DFT results

Si0.5Ge0.5(100)(2×1) with two Cl per dimer (one on each atom), etch step (*Ge)GeCl3 + HCl(g) → *GeH + GeCl4(g) (HCl breaking the last Ge-Ge back bond; once the site has reacted with 2 Cl2), Ge site with initial bond lengths Ge–Cl 2.17, 2.17, 2.18 Å and Ge–Ge 2.57 Å, 2.57 Å bond cleaved, 1.22 nm² cell; r2SCAN+rVV10 (remark: not checked against measurements; includes the strain of a crowded layer; one random arrangement of the alloy); energy change on adsorption of the intact reactant (negative if bound): -0.21 eV
wurtzite GaN, Na(Ga) center, charge +1, C3v symmetry, local vibrational mode: the 2nd highest of 3, mostly of atoms other than the defect's Na, in a phonon gap; RPBE at r2SCAN's lattice (remark: its lab check passed, but had no case like this; the ground state's spin is unsure); harm. freq.: 466 cm-1
the gas-phase ion-pair formation e⁻ + Ge(OH)(iPr-amd) → Ge(OH)⁺ + iPr-amd⁻ + e⁻, iPr-amd: N,N'-diisopropylacetamidinato; PBE0-D3(BJ)//ωB97X-D3(BJ) (remark: not checked against measurements); thermochemical onset at 0 K: 8.82 eV
2H-AlN, W(Al) center, spin magnetic moments of 4 and 5 μB in charge states -1 and -2, respectively; HISS (remark: such values missed their lab check); vertical electron photoionization energy of the defect in charge state -2: 1.97 eV; vertical luminescence energy for valence-band hole capture, initial defect charge -2: 4.65 eV
the third transition state in the aqueous cleavage of the Si-Si bond of SiH2(NH2)-SiH3 (a cluster model of silicon-rich nitride) by OH⁻, 3 further explicit waters, etchant at 1 mol/L, associative path; at this point: H transfer; B3LYP-D4/C-PCM; length of the Si–Si bond to the leaving group: 4.053 Å; imag. freq. (abs. value): 1079 cm-1
F GB diffusion, Σ5 (001) twist boundary in fcc Rh; DFT-PBEsol (remark: the same calculation in r2SCAN missed its lab check); migration barrier of the F_Rh–V_Rh complex in the [310] direction: 1.16 eV; migration barrier of the F_Rh–V_Rh complex in the [-130] direction: 1.18 eV; migration activation energy E_m of the F interstitial along [310]: 0.82 eV; migration activation energy E_m of the F interstitial along [-130]: 0.82 eV
Si3 Ti5 (P6_3/mcm, no. 193), vacancy-mediated Si self-diffusion jump, d = 3.97 Å, Δ(x, y, z) = (0.39, 0.61, 0) in fractional coordinates; RPBE + a wind-force scattering model (remark: the same calculation in r2SCAN missed its lab check; may be far off, as the crystal has few carriers; not relaxed in its magnetic state; another atom leaves its site on the way; its sign is often wrong in transition metals); electron-wind coefficient K = Z*_wind ρ for current along the jump (negative for a push along the electron flow): 288 μΩ cm
amorphous Ga-Zn oxide (Ga:Zn = 1:5), Zn atom (bonded to 4 O; 3.14 Å from the defect) at an O vacancy (charge 0; the missing O was bonded to 4 Zn; nearest metals Zn at 1.6 Å, Zn at 1.7 Å, Zn at 1.7 Å, Zn at 2.0 Å and Zn at 3.1 Å); DFT-r2SCAN (remark: not checked against measurements; a learned potential made the glass; with the core hole its sign may differ); initial-state contribution to the Zn 1s binding energy shift from the average over Zn atoms in the defect-free film: 0.63 eV; initial-state ΔBE(Zn 1s) vs. the same atom without the defect: 0.07 eV
Al3 Ru2 (I4/mmm, no. 139), Re diffusion via vacancies, substitutional on the Ru site, paired with a Ru vacancy, chemical potentials limited by the elemental phases or spontaneous vacancy formation, competing compounds neglected; PBEsol on r2SCAN geometries (remark: the same calculation in r2SCAN missed its lab check; diffusion in real samples may be far faster); diffusion activation energy at the equilibrium vacancy concentration under Ru-rich conditions: 5.18 eV; diffusion activation energy at the equilibrium vacancy concentration under Al-rich conditions: 3.50 eV
NH2NH adsorbed on Ru(10-15) precovered with 1.8 PhEt per nm², 1.69 nm² cell, PhEt: ethylbenzene; optB88-vdW//rev-vdW-DF2 (remark: the same calculation in rev-vdW-DF2 missed its lab check on clean surfaces); formation energy (reference species: NH3(g), H2(g)): 0.31 eV
ZrO2:La (Pca2₁, 6.25% cation-site substitution, 1.56% of O sites vacant for charge balance), 0% biaxially strained (111) film, disorder represented by a single Zr30La2O63 SQS, concerted polarization flip, polar and spacer layers exchanging roles; DFT-PBEsol (remark: the same calculation in r2SCAN+rVV10 missed its lab check; real films switch at far lower fields); E_c (intrinsic, max. path slope, forward): 7.8 MV/cm; homogeneous-switching coercive field from the path's steepest slope, backward: 2.3 MV/cm
bare rutile SnO2(110), ordered monolayer of the carboxylic acid C12H24O2 (R-COOH → RCOO* + H*, R = undecyl, H* on a surface anion), 2.33 molecules per nm², 1 per cell; rev-vdW-DF2 (remark: this kind of calculation missed its lab check; sensitive to the slab's thickness); SAM thickness (uncoated surface's top atom to molecules' top atom, H atoms excluded): 7.4 Å
C1 Ti1 (Fm-3m, no. 225), Bi diffusion via vacancies, substitutional on the C site, paired with a C vacancy, chemical potentials limited by the elemental phases or spontaneous vacancy formation, competing compounds neglected; RPBE on r2SCAN geometries (remark: the same calculation in r2SCAN missed its lab check; diffusion in real samples may be far faster); diffusion activation energy at the equilibrium vacancy concentration under Ti-rich conditions: 2.72 eV; diffusion activation energy at the equilibrium vacancy concentration under C-rich conditions: 3.22 eV
β-Si3N4(0001) with 6.0 NH2 and 6.0 NH per nm², band of the C-C stretch of C bonded to three C and Ru (mixed with the antisymmetric deformation of CH3 bonded to C; one mode per cell) at the reacting site after the step Ru(dmbd)(CO)3 → Ru(dmbd)(CO)2* + CO (dmbd = 2,3-dimethylbutadiene), 1.5 nm² cell; rev-vdW-DF2 (remark: the product may have lower forms); mean internuclear distance r of the bonds taking part in the stretch: 1.424 Å
Mg1 O1 (Fm-3m, no. 225), nearest-neighbor Ti(Mg)–H(i) pair, charge -1, spin 1, about C3v symmetry, nucleus: O with 6 Mg at 2.07 to 2.13 Å, 4.72 Å from the atom with the most spin, mean of 6 alike; DD-PBE0 on HSE06 geometries; Fermi contact hyperfine coupling a_iso of ¹⁷O: -0.25 MHz; anisotropic part b of the ¹⁷O hyperfine interaction (A∥ = a_iso + 2b): -0.12 MHz; eQV_zz/h at the ¹⁷O nucleus: 0.63 MHz; integrated spin magnetization in the atom's Voronoi volume: 0.001 electrons
dissociation of adsorbed N2O into adsorbed NO and N on O-precovered Mo(110) (10.7 O atoms per nm²), in-plane cell area 1.12 nm²; harmonic transition-state theory on RPBE//rev-vdW-DF2 (remark: the layer rearranges into a higher form than its reference, and a lower one may exist; an adsorbed state may be short-lived; it may split as it lands; the layer has a lower arrangement that the search missed; the barrier may be far too high, as the path may not begin at the reactant's lowest pose; the barrier may be far too high, as the top wasn't joined to the reactant; no saddle, as the path falls straight to the products); decadic logarithm of the forward rate coefficient in s⁻¹ at 200 °C: 8.4; decadic logarithm of the forward rate coefficient in s⁻¹ at 300 °C: 9.4; decadic logarithm of the forward rate coefficient in s⁻¹ at 400 °C: 10.1
monoclinic HfO2 (P2_1/c, no. 14), nearest-neighbor Sc(Hf)–V(O) pair, charge +2, spin 1/2, on the O site with 3 Hf at a mean 2.08 Å, about C1 symmetry, nucleus: Hf with 7 O at 2.03 to 2.23 Å, 2.19 Å from the atom with the most spin; DD-PBE0 on HSE06 geometries (remark: the isotropic part lacks core polarization); A_iso(¹⁷⁷Hf): -12.1 MHz; dipolar ¹⁷⁷Hf hyperfine coupling constant T (A∥ = a_iso + 2T): -0.33 MHz
amorphous oxide with a metal composition of In:Ga:Zn = 1:4:1, O atom (neighbours Ga at 1.98 Å (which has 6 O), Ga at 1.99 Å (4 O), In at 2.12 Å (4 O), In at 2.20 Å (5 O); 2.56 Å from the defect) at an O vacancy holding one H (charge 0; as H on metal; the missing O was bonded to 1 In and 2 Ga; nearest metals Ga at 1.7 Å, Ga at 2.1 Å, In at 3.0 Å, Ga at 3.2 Å and Ga at 3.3 Å); HSE06 on r2SCAN geometries (remark: a learned potential made the glass; it may ionize in a larger cell; this form is never the stable one in HSE06); site-projected s spin magnetisation (PAW sphere): 0.012 electrons; p-projected spin density integrated over the atomic PAW sphere: 0.066 electrons
C2H4 on W(110) with one threefold-hollow O per two surface W atoms in a (2×1) arrangement, molecular adsorption, coverage 0.88 nm⁻²; r2SCAN+rVV10; shortest C(adsorbate)-W(surface) bond length: 2.19 Å; maximum adsorption-induced C–C bond length change: 0.185 Å; largest change in C–H bond distance upon adsorption: 0.015 Å
amorphous oxide of In and Ga in the atomic ratio 1:5, O atom (bonded to 1 In and 2 Ga; 3.83 Å from the defect) at interstitial H (charge -1; as a hydroxyl; nearest metals Ga at 2.2 Å, Ga at 2.3 Å, Ga at 2.3 Å, Ga at 2.6 Å and Ga at 2.7 Å); DFT-r2SCAN (remark: such values missed their lab check; a learned potential made the glass; metals trap two of the electrons, and in HSE06 such forms are almost never as stable as charge +1; includes a lasting rearrangement of the glass); C_Q(¹⁷O): 5.63 MHz; asymmetry η_Q of the quadrupole coupling tensor: 0.67
β-Ga2O3 (C2/m), Li on Ga's site next to Sn on Ga's site, in its lowest form at each charge; DD-r2SCAN (remark: its two charges lie on unlike sites or axes; not checked against measurements); (+/0) level relative to the valence band maximum: 1.74 eV; shift per unit pressure of the (+1/0) defect level measured from the valence band edge, E_T − E_V: -1 meV/GPa; ∂(E_CBM − ε(+1/0))/∂P: 46 meV/GPa
hydroxylated hexagonal La2O3(0001) (10.0 OH nm⁻²), reaction OH* + aniline → NHPh* + H2O (surface group's replacement), A = 1.20 nm² per surface cell; ωB97M-V//r2SCAN+rVV10 (remark: not checked against measurements); energy of the separated products relative to the separated reactants, at the best site found: 0.29 eV
reaction Co(iPr-amd)2* → Co(CH3CH(CH3)NC(CH3)NC(CH3)CH3)(iPr-amd)* + H* on Co/Si-terminated CoSi(100) precovered with 3.8 I per nm², 1.56 nm² cell, iPr-amd: N,N'-diisopropylacetamidinate; RPBE//rev-vdW-DF2 (remark: the program warned about an electronic state; the search may have missed a lower arrangement of the layer; may be bound too weakly, as this method favours another spin; the reactant is unbound in this method, so this means little); barrier height from the adsorbed reactant to the transition state: 1.62 eV
Si2 Ta1 (P6_222, no. 180), freestanding 1.2 nm (10-10) film, 17 atomic layers, symmetric Si termination, as-cut d_12 = 0.66 Å to the subsurface Si layer; DFT-r2SCAN; DOS at E_F: 0.498 states/(eV atom)
reaction Ir(C2H4)2(Cp)* → Ir(cyclo[CCHCHCHCH])(C2H4)2* + H* on Ir(111); harmonic transition-state theory on RPBE//rev-vdW-DF2 (remark: an adsorbate's ring lies on the surface, and has nearly left its metal; the barrier may be too low, as DFT didn't follow the whole path; no saddle, as the path falls straight to the products); log10 of the site-normalized backward rate constant in s⁻¹ at unit coverages, 300 °C: -3.4
a-La2Si2O7, reaction Si-O + NH3 → Si-NH2 + H-O of one molecule with one Si-O bond, lowest value found among bonds of this type; r2SCAN+rVV10 (remark: this method missed its lab check on reaction energies; a learned potential made the glass; the search is unsure in glasses with a metal); reaction energy ΔE referenced to the isolated molecule and the bare glass, negative if favorable: -0.31 eV
cleavage of the Si–O bond in Si(OSiH3)(CH3)2-OSiH3, a molecular model of low-k organosilicate glass, by the F⁻ ion in water, 3 extra explicit H2O, [etchant] = 1 M, associative pathway; ωB97M-V/C-PCM//B3LYP-D4 (remark: this method missed its lab check; no saddle was found, so a constrained structure stands in for it; in ωB97M-V/SMD it lies below a neighboring minimum, so is no barrier from that side); ΔG of TS1 for Si-F bond formation at 25 °C with respect to the separate reactants: 58.6 kJ mol⁻¹
single In_Al defect in the first atomic layer of RuAl(110) (Al/Ru termination); BEEF-vdW on rescaled rev-vdW-DF2 geometries (remark: the same calculation in rev-vdW-DF2 missed its lab check on pure metals); ΔE for host + InH3(g) → host with In in place of one Al + 3/2 H2(g) + Al(s): -1.32 eV; energy of the impurity at this site relative to the same kind of site 4.2 Å deep (negative means more stable here): -1.45 eV
P substituting for Ni at the metastable form of the coincidence interface of Si-terminated NiSi2(111) with N-terminated TiN(111), solute coverage 1 atom per 0.88 nm², 7:12 coincidence cell, 10.9° rotation, TiN strained -2.8% and -2.8%; RPBE (remark: not checked against measurements; an idealized interface, with no sites tried inside the TiN; the clean interface may be only metastable); energy of the solute at its most stable segregation site minus that on a substitutional site in bulk NiSi2: -2.40 eV
surface obtained by adding 27.3 H atoms per nm² to bare Cu(111), recoil ejection of Cu from the surface, kick along the outward normal to the Cu atom, which has 9 Cu-Cu and 4 Cu-H bonds to the surface and lies 0.98 Å below the highest atom, 0.66 nm² cell at 0 K, one trajectory after a recoil of 6.027 eV, the departing fragment being the kicked atoms with any ligands that hung on them, less any that have broken away; r2SCAN molecular dynamics (remark: may be off, as the trajectory didn't conserve energy well); restoring force acting on the outgoing fragment, t = 104.25 fs: 1.14 eV/Å; restoring force acting on the outgoing fragment, t = 129.84 fs: 0.34 eV/Å; restoring force acting on the outgoing fragment, t = 161.63 fs: -0.20 eV/Å; restoring force acting on the outgoing fragment, t = 194.51 fs: 0.21 eV/Å; restoring force acting on the outgoing fragment, t = 229.21 fs: 0.41 eV/Å
amorphous Ga-Zn oxide (Ga:Zn = 1:2), Ga atom (neighbours O at 1.83, 1.84, 1.87 and 1.89 Å; nearest metal Zn at 3.08 Å; 1.97 Å from the defect) at an O vacancy (charge +2; the missing O was bonded to 1 Ga and 2 Zn; nearest metals Zn at 2.0 Å, Ga at 2.0 Å, Zn at 2.2 Å, Ga at 3.2 Å and Zn at 3.2 Å); HSE06 on r2SCAN geometries (remark: such values missed their lab check; a learned potential made the glass; includes a lasting rearrangement of the glass); NQCC C_Q for Ga-71: -14.0 MHz; asymmetry η_Q of the quadrupole coupling tensor: 0.79
bare (110) face of GaAs, Ga atom (bonded to 3 C, and to As of the surface) of intact adsorbed GaMe3, adsorbed at an areal density of 0.74/nm²; PBEsol ΔSCF on r2SCAN+rVV10 geometries (remark: its lab check passed, but had no case like this; its calibration, in a metal, may not carry over; at best metastable, as a reacted form is lower); Ga 2p3/2 BE (vs. E_vac of the adsorbate-free surface, one-point calibration to experiment): 1120.91 eV